Calculated properties

1. NaBa4B3N6 (Im-3m), electrons: r²SCAN + SOC Seebeck coefficient at 600 K (doping 1e+18 per cm³) -635 μV/K, Seebeck coefficient at 600 K (doping 1e+19 per cm³) -438 μV/K, Seebeck coefficient at 600 K (doping 1e+20 per cm³) -253 μV/K, Seebeck coefficient at 600 K (doping 1e+21 per cm³) -110 μV/K
2. c-Zr3N4 (I-43d), holes: HSE06 + SOC Seebeck coefficient at 600 K (doping 1e+18 per cm³) 632 μV/K, Seebeck coefficient at 600 K (doping 1e+19 per cm³) 435 μV/K, Seebeck coefficient at 600 K (doping 1e+20 per cm³) 246 μV/K, Seebeck coefficient at 600 K (doping 1e+21 per cm³) 95 μV/K
3. InAlN2 (I-42d), holes: r²SCAN + SOC Seebeck coefficient at 600 K (doping 1e+18 per cm³) 756 μV/K, Seebeck coefficient at 600 K (doping 1e+19 per cm³) 559 μV/K, Seebeck coefficient at 600 K (doping 1e+20 per cm³) 366 μV/K, Seebeck coefficient at 600 K (doping 1e+21 per cm³) 196 μV/K
4. potassium pentasulfide (K$_2$S$_5$) (#19), electrons in the conduction band: HSE06 + SOC Seebeck coefficient at 600 K (doping 1e+18 per cm³) -670 μV/K, Seebeck coefficient at 600 K (doping 1e+19 per cm³) -472 μV/K, Seebeck coefficient at 600 K (doping 1e+20 per cm³) -277 μV/K, Seebeck coefficient at 600 K (doping 1e+21 per cm³) -100 μV/K
5. half-Heusler ZrNiGe (F-43m), electrons: HSE06 + SOC Seebeck coefficient at 600 K (doping 1e+18 per cm³) -631 μV/K, Seebeck coefficient at 600 K (doping 1e+19 per cm³) -438 μV/K, Seebeck coefficient at 600 K (doping 1e+20 per cm³) -244 μV/K, Seebeck coefficient at 600 K (doping 1e+21 per cm³) -85 μV/K
6. barium gold arsenide Ba$_2$AuAs (#225), p-type transport: r²SCAN + SOC (remark: The undoped crystal's own electrons and holes change the coefficient by 10 μV/K or more up to 10¹⁸ per cm³ at 600 K and up to 10¹⁹ at 900 K, and the second set's often at heavier doping and lower temperature too. Those values hang on the gap, and on giving electrons and holes the same relaxation time. r2SCAN usually makes a gap too narrow. HSE06 gives these bands a gap of 0.86 eV) Seebeck coefficient at 600 K (doping 1e+18 per cm³) 653 μV/K, Seebeck coefficient at 600 K (doping 1e+19 per cm³) 468 μV/K, Seebeck coefficient at 600 K (doping 1e+20 per cm³) 279 μV/K, Seebeck coefficient at 600 K (doping 1e+21 per cm³) 127 μV/K
7. SrCa2PN (P4/mmm), holes: r²SCAN + SOC (remark: The undoped crystal's own electrons and holes change the coefficient by 10 μV/K or more up to 10¹⁸ per cm³ at 900 K, and the second set's often at heavier doping and lower temperature too. Those values hang on the gap, and on giving electrons and holes the same relaxation time. r2SCAN usually makes a gap too narrow. HSE06 gives these bands a gap of 1.17 eV) Seebeck coefficient at 600 K (doping 1e+18 per cm³) 484 μV/K, Seebeck coefficient at 600 K (doping 1e+19 per cm³) 293 μV/K, Seebeck coefficient at 600 K (doping 1e+20 per cm³) 145 μV/K, Seebeck coefficient at 600 K (doping 1e+21 per cm³) 69 μV/K
8. ammonium metaarsenite (NH$_4$AsO$_2$) (#14), electrons in the conduction band: HSE06 + SOC Seebeck coefficient at 600 K (doping 1e+18 per cm³) -716 μV/K, Seebeck coefficient at 600 K (doping 1e+19 per cm³) -518 μV/K, Seebeck coefficient at 600 K (doping 1e+20 per cm³) -322 μV/K, Seebeck coefficient at 600 K (doping 1e+21 per cm³) -142 μV/K